NiPdV4 in P2/m, No. 10 was studied in LDA (remark: doubtful: it includes the strain energy of another functional's geometry), where its excess enthalpy over a mechanical mixture of Fmmm V2Pd and Fmmm V2Ni equals 0.414 meV/atom.